* orthorhombic silver tetrathioarsenate in Pmn2₁, #31: HSE06 hybrid DFT calculated gap between filled and empty levels 1.651 eV
* B20 cobalt monosilicide, Sb(Co), 12.5% Sb-doped: r2SCAN meta-GGA calculated gap between filled and empty levels 0.000 eV
* InAl4As4Sb in R3m, neutral Cu interstitial, 40-atom cell: DFT (PBEsol) (remark: doubtful: the moment doesn't fit the electron count, so bands are partly filled on this k-mesh) calculated gap between filled and empty levels 0.000 eV
* orthorhombic InGaAsSb in P222₁, #17, neutral Oᵢ, 32-site supercell: DFT (PBEsol) calculated gap between filled and empty levels 0.000 eV
* KLiMnCl6 in P312, neutral Cl interstitial, 27-atom cell: PBEsol+U calculated gap between filled and empty levels 0.000 eV
* monoclinic distrontium silicate, Pd(Si), 1 of 4 replaced: r2SCAN meta-GGA calculated gap between filled and empty levels 0.947 eV
* monoclinic magnesium mercury telluride (MgHg₆Te₇) in Cm, #8, neutral Teᵢ, 42-site supercell: DFT (PBEsol) calculated gap between filled and empty levels 0.000 eV
* monoclinic lead cadmium tin selenide (PbCdSn₂Se₄) in Pm, #6: DFT-LDA calculated gap between filled and empty levels 0.000 eV
* orthorhombic GaBP₂ in Pmc2₁, #26, neutral Gaᵢ, 32-site supercell: PBEsol+D3 calculated gap between filled and empty levels 0.000 eV
* triclinic VP₂O₇ in P1, #1, neutral vanadium-on-phosphorus antisite, 40-site supercell: r2SCAN+D3(BJ)-ATM calculated gap between filled and empty levels 1.051 eV
* rhombohedral Cd₄Zn₃S₅Te₂ in R3m, #160: SOGGA calculated gap between filled and empty levels 0.000 eV
* rhombohedral barium lanthanum ruthenium oxide (Ba₂LaRuO₆) in R3̄, #148, Ca(Ba), 1 of 6 replaced: DFT (PBEsol) (remark: not the ground state) calculated gap between filled and empty levels 0.185 eV